Computed values

Compound & System & Theory & Remark & Electron barrier [eV] & Hole barrier [eV] \\
\hline
AlN(000-1) contacted by NbGa$_3$ & - & r2SCAN with HSE06 band edges & this method failed its lab check & 2.18 & 3.43 \\
tetragonal W$_2$B(001)/kesterite-type Cu$_2$ZnSnS$_4$(100) & - & r2SCAN+rVV10 with HSE06 band edges & this method failed a lab check: a barrier's change between two metals on one substrate & 0.55 & 0.78 \\
ErPt3 on Ge(111) & - & r2SCAN with HSE06 band edges & this method failed its lab check; 4f levels left out & 0.68 & -0.03 \\
Sn impurity on a mixed (Ge,Si) site at the interface between PtSi(110) and Si$_{0.5}$Ge$_{0.5}$(111) & 1.25 x 10^14 cm^-2 & HSE & the Fermi level reaches a band edge; an idealized interface; the same calculation in r2SCAN failed its lab check & 0.98 & -0.06 \\
trigonal Sc$_2$C(01-11)/monoclinic Y$_2$SiO$_5$(10-1) & - & r2SCAN+rVV10 with HSE06 band edges & this method failed a lab check: a barrier's change between two metals on one substrate & 1.32 & 5.24 \\
tetragonal Ti$_5$Se$_4$(110)/orthorhombic BaZnOS(010) & - & r2SCAN+rVV10 with HSE06 band edges & this method failed a lab check: a barrier's change between two metals on one substrate & 0.55 & 2.83 \\
body-centered cubic Mo(110)/cubic RuS$_2$(100) & - & r2SCAN+rVV10 with HSE06 band edges & this method failed a lab check: a barrier's change between two metals on one substrate & 0.11 & 1.64 \\
InP(100) contacted by MoIr & - & r2SCAN with HSE06 band edges & this method failed its lab check & 0.43 & 0.91 \\
NaCl-type TbAs(100)/cubic AlAs(110) & - & r2SCAN+rVV10 with HSE06 band edges & this method failed a lab check: a barrier's change between two metals on one substrate; 4f levels left out & 0.51 & 1.47 \\
junction between (010)-oriented NiSi and (001)-oriented Si & - & HSE & an idealized interface; the same calculation in r2SCAN failed its lab check & 0.69 & 0.46 \\
monolayer MoTe2 on In(101) & - & r2SCAN+rVV10 with HSE06 band edges & this method failed a lab check: a barrier's change between two contacts, against spectra & 0.373 & 1.002 \\
TaCr2 on ZnO(000-1) & - & r2SCAN with HSE06 band edges & this method failed its lab check & 0.40 & 2.10 \\
AlGaN$_2$(000-1) contacted by V & - & r2SCAN with HSE06 band edges & this method failed its lab check & 1.55 & 2.63 \\
orthorhombic PdSi(011)/hexagonal YCuO$_2$(10-10) & - & r2SCAN+rVV10 with HSE06 band edges & this method failed a lab check: a barrier's change between two metals on one substrate & 1.40 & 2.53 \\
trigonal NiTe$_2$(0001)/tetragonal AlGaAs$_2$(112) [zincblende (110)] & - & r2SCAN+rVV10 with HSE06 band edges & this method failed a lab check: a barrier's change between two metals on one substrate & 0.93 & 0.82 \\
Im-3m Nb(110) on Pm-3m KMnF3(110) & - & r2SCAN+rVV10 with HSE06 band edges & this method failed a lab check: a barrier's change between two metals on one substrate & 1.49 & 3.59 \\
Fm-3m Ac(111) on C2/c ZnSiO3(110) & - & r2SCAN+rVV10 with HSE06 band edges & this method failed a lab check: a barrier's change between two metals on one substrate & 1.31 & 4.24 \\
L12 VRh$_3$(110)/tetragonal CuGaS$_2$(110) & - & r2SCAN+rVV10 with HSE06 band edges & this method failed a lab check: a barrier's change between two metals on one substrate & 1.15 & 1.03 \\
GaN(0001) contacted by Pt$_2$Sn$_3$ & - & r2SCAN with HSE06 band edges & this method failed its lab check & 1.02 & 2.13 \\
Re2P on β-Ga2O3(001) & - & r2SCAN with HSE06 band edges & this method failed its lab check & 0.65 & 3.53 \\
antifluorite Ir$_2$P(110)/cubic BP(110) & - & r2SCAN+rVV10 with HSE06 band edges & this method failed a lab check: a barrier's change between two metals on one substrate & 0.96 & 0.99 \\
6H-SiC(000-1) contacted by AuAl$_2$ & - & r2SCAN with HSE06 band edges & this method failed its lab check & 2.00 & 0.91 \\
β-Ga$_2$O$_3$(001) contacted by CoGa & - & r2SCAN with HSE06 band edges & this method failed its lab check & 1.08 & 3.11 \\
body-centered cubic Ra(100)/tetragonal Ba$_4$As$_2$O(001) & - & r2SCAN+rVV10 with HSE06 band edges & this method failed a lab check: a barrier's change between two metals on one substrate & -0.38 & 1.51 \\